compound, case, functional, total intrinsic atomic orbital charge on the outer waters [e]
aqueous-phase [Co(NO3)2(H2O)4]+, "octahedral, singlet, ligand bound by 2 O; ligand, in any protonation state: nitrate", ωB97M-V/SMD//B3LYP-D4 with 12 explicit outer waters, 0.54
aqueous [Hf(C4H5NO4)(OH)2(H2O)3], "dodecahedral, singlet, ligand bound by 1 amine N and 2 carboxyl O; ligand, in any protonation state: iminodiacetate", ωB97M-V/SMD//B3LYP-D4 with 12 explicit outer waters, -0.04
aqueous-phase [Ru(C3H3O4)(H2O)4]+, "octahedral, singlet, ligand bound by 2 carboxyl O, protonated at carboxyl O; ligand, in any protonation state: malonate", ωB97M-V/SMD//B3LYP-D4 with 12 explicit outer waters, 0.40
[Ce(C7H5O2)(H2O)7]²⁺ in aqueous solution, "capped square antiprismatic, doublet, ligand bound by 2 carboxyl O; ligand, in any protonation state: benzoate", ωB97M-V/SMD//B3LYP-D4 with 12 explicit outer waters, 0.42